Computed values

Task: estimate the r2SCAN meta-GGA result for Sr3Al3N5 [P-1].
Answer: low-frequency dielectric constant 15